Calculated properties

crystal & space group & functional & arithmetic mean of the Voigt and Reuss shear moduli [GPa] & Hill-averaged Young's modulus [GPa] & stiffness matrix element C11 [GPa] & stiffness matrix element C12 [GPa] & stiffness matrix element C13 [GPa] & stiffness matrix element C33 [GPa] \\
\hline
tetragonal Sn$_2$NiRuNb$_2$ & #122 & MACE-MPA-0 (machine-learned potential) & 64.79 & 173.2 & 263.6 & 132.8 & 132.2 & 264.1 \\